First-principles data

compound	case	functional	remark	slab kinetic energy at 82.6 fs [eV]	slab kinetic energy at 208.6 fs [eV]
pristine tungsten (100) surface	one impact of a neutral 25 eV He atom, incident along the normal, on a line that passes 1.41 Å from W at the top and 1.74 Å from W at the top, slab at 0 K, depths below the host's highest atom, negative above it	r2SCAN molecular dynamics	one trajectory, not a mean	1.77	1.40